First-principles data

HSE run on Mg2HfSnO6 in R3 finished: lattice constant a = 5.247 Å, lattice constant c = 14.14 Å